First-principles data

CH3C(C)CHC(C)CH3 adsorbed on Ru(0001) was studied in RPBE//rev-vdW-DF2 (remark: the same calculation in rev-vdW-DF2 missed its lab check), where its formation energy w.r.t. CH4(g) + H2(g) equals 7.14 eV.
CH3CH(CH3)NCHCHNC(CH)CH3 on Al/Ni-terminated NiAl(110) was studied in optB88-vdW//rev-vdW-DF2 (remark: the same calculation in rev-vdW-DF2 missed its lab check), where its energy of formation from CH4(g), NH3(g) and H2(g) equals 7.33 eV.
adsorbed CH3CH on Si-terminated NiSi2(111) was studied in optB88-vdW//rev-vdW-DF2 (remark: the same calculation in rev-vdW-DF2 missed its lab check), where its formation energy w.r.t. CH4(g) + H2(g) equals 1.65 eV.
Within HSE06 hybrid DFT, the O-site Cl dopant in amorphous InGaZnO (In/Ga/Zn = 4/1/1) (at an O site originally bonded to Ga at 2.00 Å, Zn at 2.07 Å, In at 2.27 Å, In at 2.30 Å, Fermi level at the conduction band minimum, against ½Cl2 and ½O2) (remark: a learned potential made the glass; not checked against measurements; one site in one model; includes a lasting rearrangement of the glass) is found to have a formation energy in charge state +1 of 1.18 eV.
Within optB88-vdW//rev-vdW-DF2, adsorbed SiH2Cl on the Si-terminated (111) surface of C54-phase TiSi2 at a CH3CH(CH3)O precoverage of 4.4 nm⁻² (1.36 nm² cell) (remark: the same calculation in rev-vdW-DF2 missed its lab check on clean surfaces; the surface itself rearranges; the layer has a lower arrangement that the search missed; the search may have missed a lower arrangement of the layer) is found to have an energy of formation from SiH4(g), HCl(g) and H2(g) of -0.14 eV and a ΔE_ads relative to the clean surface (positive = weaker adsorption) of 1.20 eV.
MoH adsorbed on Si-terminated tetragonal MoSi2(112) was studied in optB88-vdW//rev-vdW-DF2 (remark: the same calculation in rev-vdW-DF2 missed its lab check), where its formation energy relative to Mo(s) and H2(g) equals 0.32 eV.
Within DD-PBE0, an interstitial O2 molecule in amorphous In-Ga-Zn oxide (In:Ga:Zn = 2:1:1) (at a site beside a void where it rests at charge 0 as a triplet O2 molecule, with O bonded to no metal, and O bonded to Zn at 2.49 Å, Fermi level at the conduction band minimum, against O2 gas) (remark: a learned potential made the glass; not checked against measurements, and a related check on crystals missed; without dispersion; one site in one model; includes a lasting rearrangement of the glass) is found to have a formation energy in charge state -2 of -0.19 eV.
Within HSE06 hybrid DFT, near-interfacial V_O in an amorphous ZrO2/Al2O3 bilayer, both layers amorphous (3.0 Å into the amorphous Al2O3 from interface 1, at a site bonded to 3 Al, Fermi level at the VBM of amorphous ZrO2, against O2 molecules) (remark: one site in one model; not converged with the cell's size; a lower structure may be missing; not checked against measurements) is found to have a defect formation energy in charge state +2 of -2.45 eV.
an O vacancy near the interface of amorphous Al2O3 on amorphous InGaZn4O7 (0.2 Å into the amorphous InGaZn4O7 from interface 2, at a site bonded to 1 Al + 1 In + 1 Zn, Fermi level at the VBM of amorphous InGaZn4O7, against O2 molecules) was studied in HSE06 hybrid DFT (remark: one site in one model; a lower structure may be missing; not checked against measurements), where its defect formation energy in charge state +2 equals -1.03 eV.
the O-site F dopant in amorphous InGaZnO (In/Ga/Zn = 1/3/2) (at an O site originally bonded to Ga at 1.79 Å, Zn at 1.94 Å, Zn at 2.10 Å, In at 2.41 Å, Fermi level at the conduction band minimum, against ½F2 and ½O2) was studied in HSE06 (relaxed in HSE06) (remark: a learned potential made the glass; not checked against measurements; one site in one model; the ion has left its site, so it's more like an interstitial near a neutral vacancy), where its formation energy in charge state -1 equals 0.03 eV.
a H2 molecule at an interstitial site in amorphous InGaZnO with an In:Ga:Zn ratio of 2:1:2 (mean over sites beside voids, Fermi level at the conduction band minimum, against H2 gas) was studied in HSE06 hybrid DFT (remark: a learned potential made the glass; not checked against measurements), where its energy of formation at charge 0 with H2 remaining intact equals 0.26 eV.
F_i in amorphous InGaZnO4 (at a site where it rests at charge -1 as a fluoride ion, with F bonded to Ga at 2.06 Å, Ga at 2.23 Å, In at 2.24 Å, In at 2.61 Å, Fermi level at the conduction band minimum, against ½F2) was studied in HISS (remark: a learned potential made the glass; not checked against measurements; one site in one model), where its formation energy in charge state -1 equals -3.32 eV.
interstitial H near the interface of Si3N4 on the polar faces of Al0.25Ga0.75N (5.4 Å into the amorphous Si3N4 from interface 2, the N face, (000-1), of Al0.25Ga0.75N against Si3N4, bonded to 1 N at charge +1, bonded to 1 Si at charge -1, Fermi level at the VBM of Al0.25Ga0.75N, against H2 molecules) was studied in r2SCAN meta-GGA (remark: one site in one model; not converged with the cell's size; not checked against measurements), where its defect formation energy in charge state -1 equals 2.80 eV.
a single water molecule incorporated molecularly or as two hydroxyl groups in amorphous indium gallium zinc oxide (In:Ga:Zn = 3:1:2) (at a site beside a void where it rests at charge 0 as two hydroxyls, with O bonded to Zn at 2.06 Å, In at 2.14 Å, and O bonded to Ga at 1.96 Å, In at 2.34 Å, Fermi level at the conduction band minimum, against water vapour) was studied in r2SCAN meta-GGA (remark: a learned potential made the glass; not checked against measurements, and a related check on crystals missed; without dispersion; one site in one model), where its formation energy in charge state 0 equals -1.00 eV.
Within rev-vdW-DF2, CHOH adsorbed on Mo(110) precovered with 1.7 PhEt per nm² (1.75 nm² cell, PhEt: ethylbenzene) (remark: this method missed its lab check on clean surfaces; the search may have missed a lower arrangement of the layer) is found to have an energy of formation from CH4(g), H2O(g) and H2(g) of 1.07 eV.
AlI2 adsorbed on the Al-terminated θ-CuAl2(001) surface was studied in optB88-vdW//rev-vdW-DF2 (remark: the same calculation in rev-vdW-DF2 missed its lab check), where its formation energy w.r.t. Al(s) + HI(g) + H2(g) equals -3.58 eV.